Calculated properties

Crystal; System; Functional; Remark; Net moment [μB/atom]
VSeTe; sheet; DFT (PBEsol); doubtful: the smearing may have much effect on the result; 0.28